NiPt3S4 (Fmmm); HSE06 (remark: doubtful: it includes the strain energy of another functional's geometry); formation energy -0.63 eV per atom
Ni12AlBi3 (P4/mmm); r2SCAN; formation energy 0.07 eV per atom
ZnAlPSe (R3m); WC; formation energy -0.59 eV per atom
Nb3Rh (Pm-3n); PET-OMat-S (machine-learned potential); formation energy -0.29 eV per atom
Ta2Se5 (Pmmn); HSE06+D3(BJ); formation energy -0.40 eV per atom
Cr4AgZnSe8 (F-43m); TPSS (remark: doubtful: it includes the strain energy of another functional's geometry); formation energy -0.52 eV per atom
Cr3Al4Ga4 (Cm); optB88-vdW (remark: doubtful: it includes the strain energy of another functional's geometry); formation energy -0.04 eV per atom
Ca2Ag2Ni7Au (Pm); MS-PBEl (remark: doubtful: it includes the strain energy of another functional's geometry); formation energy -0.04 eV per atom
HfTi2V2N5 (R3m); HSE06 (remark: doubtful: it includes the strain energy of another functional's geometry); formation energy -1.46 eV per atom
Ti2NbNi3 (Amm2); PBEsol; formation energy -0.08 eV per atom
CdSn3O4 (P4mm); rev-vdW-DF2; formation energy -1.26 eV per atom
Au2ZnSnS4 (I-42m); PET-MAD-S 1.6 (machine-learned potential); formation energy -0.33 eV per atom
Y3TiN (Pm-3m); SCAN (remark: doubtful: it includes the strain energy of another functional's geometry); formation energy -0.65 eV per atom
TlCaSbCl6 (P312); HSE06; formation energy -1.49 eV per atom
InAl2P2As (P3m1); HSE06; formation energy -0.53 eV per atom
Ca3GeSe4 (P4/mmm); PBEsol; formation energy -1.57 eV per atom
YRhC (P42/mmc); PET-OMat-S (machine-learned potential); formation energy -0.48 eV per atom
NiAg2Cu2Al5 (Cm); PBEsol; formation energy -0.23 eV per atom
Zr2Pt3S5Se5 (P3m1); HSE06+D3(BJ) (remark: doubtful: it includes the strain energy of another functional's geometry); formation energy -0.95 eV per atom
FeCo3Ni2 (Cmmm); SevenNet-0 (machine-learned potential); formation energy 0.00 eV per atom
SrCaSnO4 (Cmcm); LAK (remark: doubtful: it includes the strain energy of another functional's geometry); formation energy -2.66 eV per atom
FrK2AgAu2As2 (C2/m); PBEsol; formation energy -0.42 eV per atom
Pb2NbSnO6 (P4/mmm); r2SCAN; formation energy -1.88 eV per atom
TaCoGe (P-43m); PBEsol; formation energy -0.15 eV per atom
MnNbS4 (P2/m); r²SCAN+D3(BJ); formation energy -1.01 eV per atom
Ti6IrS2 (P-62m); rMS-RPBEl (remark: doubtful: it includes the strain energy of another functional's geometry); formation energy -0.83 eV per atom
AuCu2Li (I-4m2); HSE06; formation energy -0.20 eV per atom
Zr4AuCu (I422); r2SCAN; formation energy -0.27 eV per atom
Os4Pd5 (I4/mmm); r2SCAN; formation energy 0.23 eV per atom
In3AlP2As2 (P3m1); LAK; formation energy -0.46 eV per atom
CaZnGe (P63/mmc); PET-OMat-S (machine-learned potential); formation energy -0.53 eV per atom
Ca2RhO4 (I4/mmm); HSE06 (remark: doubtful: it includes the strain energy of another functional's geometry); formation energy -2.03 eV per atom